{"compound": "CoPdAg₂F₆(110) surface", "space_group": "P1̄", "system": "12.8 Å film", "method": "HSEsol", "theoretical band gap [eV]": 0.48}
{"compound": "AlPtCa", "system": "thin film exposing the (100) face, about 7 Å thick, with Ga for the outermost Al", "method": "DFT-PBEsol", "mean distance to the nearest neighbour [Å]": 2.605, "height between the outermost atoms [Å]": 7.019, "distance from a replaced site to the nearest atom of the rest of the film [Å]": 2.425}
{"compound": "AgCoRu₂(112̄0) surface", "space_group": "P3m1", "system": "5.4 Å film", "method": "DFT (r2SCAN)", "density of states within about 0.2 eV of the Fermi level [states/eV per atom]": 0.914, "spin polarisation near the Fermi level [%]": -0.98, "largest spin moment on one atom [μB]": 2.115}
{"compound": "SnAl₂O₅", "space_group": "Cmcm", "system": "substitutional Ga on the Sn site, 1 in 6", "method": "DFT-PBEsol", "theoretical widest gap near the Fermi level [eV]": 3.225, "theoretical gap between filled and empty levels [eV]": 0.000}
{"compound": "BaScSi", "space_group": "P4/nmm", "system": "(100) surface, 4.8 Å film", "method": "hybrid DFT (HSE06)", "density of states within about 0.2 eV of the Fermi level [states/eV per atom]": 0.873}
{"compound": "Al₃InAs₃Sb(112̄0) surface", "space_group": "P3m1", "system": "8.3 Å film", "method": "DFT-PBEsol", "surface energy [J/m2]": 0.55}
{"compound": "AgSbH₅F", "space_group": "I4mm", "method": "HSEsol", "theoretical band gap [eV]": 0.00}
{"compound": "CuNa₂CsS₂(100) surface", "space_group": "I4/mmm", "system": "4.9 Å film", "method": "DFT-PBEsol", "mean distance to the nearest neighbour [Å]": 2.479, "distance between the film's outermost nuclei [Å]": 2.570, "shortest distance between two atoms [Å]": 2.098}
{"compound": "HgCd₂Te₃", "space_group": "Cc", "method": "DFT-PBEsol", "volume [Å³/atom]": 34.3}
{"compound": "LaGe₂NbO₈", "space_group": "I4̄", "system": "neutral Nb vacancy, 60-atom cell", "method": "DFT (LDA)", "net spin moment of the cell [μB]": 3.001, "largest spin moment on one atom [μB]": 0.362}
{"compound": "Pd₄IrMg₅", "space_group": "P4/mmm", "method": "PET-OMAD-S (machine-learned potential)", "shear modulus (Hill average) [GPa]": 34.04, "Young's modulus (Hill average) [GPa]": 92.32, "elastic constant C11 [GPa]": 119.8, "elastic constant C12 [GPa]": 106.8, "elastic constant C13 [GPa]": 92.90, "elastic constant C33 [GPa]": 135.7}
{"compound": "Ta2WSe4Te2", "space_group": "P3m1", "system": "I substituting for Se (site 2 of 4), 1 in 16", "method": "r²SCAN+rVV10", "remark": "doubtful: the cells may differ in a second way, such as a distortion that only some of them made, so their differences needn't come from the stated change", "density of states within about 0.4 eV of the Fermi level [states/eV per atom]": 0.405}